Computed values

Rb2LiAlF6 (Fm-3m) by r2SCAN meta-GGA => enthalpy of formation -3.5 eV/atom
barium lanthanum niobium oxide Ba2LaNbO6 (I4/m, #87) by r²SCAN+D3(BJ)-ATM => enthalpy of formation -3.3 eV/atom
Zr2NbMo3 (R-3m) by PET-OMAD-S (machine-learned potential) => enthalpy of formation -0.1 eV/atom
Hf-Co-Al-In compound Hf3Co6Al2In (Immm, #71) by DFT-LDA (remark: doubtful: it includes the strain energy of another functional's geometry) => enthalpy of formation -0.5 eV/atom
Hf-Cu compound HfCu2 (P6/mmm, #191) by RPA@r²SCAN => enthalpy of formation -0.1 eV/atom
Ti5Pt3 (Im-3m) by DFT (PBEsol) => enthalpy of formation -0.7 eV/atom
BeZn4S4Se (Imm2, #44) by r²SCAN+rVV10 (remark: doubtful: it includes the strain energy of another functional's geometry) => enthalpy of formation -1.0 eV/atom
lutetium aluminum tantalum oxide LuAlTa2O8 (Cmmm, #65) by mBEEF (remark: doubtful: it includes the strain energy of another functional's geometry) => enthalpy of formation -3.2 eV/atom
ordered CdBr1.25Cl0.75 (Pm, #6) by r²SCAN+D4 => enthalpy of formation -1.3 eV/atom
ordered Hf0.5Zr1.5Ga (Fmm2, #42) by DFT (PBEsol) => enthalpy of formation -0.5 eV/atom
lithium zinc aluminum oxide LiZn2AlO4 (I-42m, #121) by r²SCAN+D4 => enthalpy of formation -2.3 eV/atom
YCd2AsO6 (R3, #146) by GAM (remark: doubtful: it includes the strain energy of another functional's geometry) => enthalpy of formation -1.5 eV/atom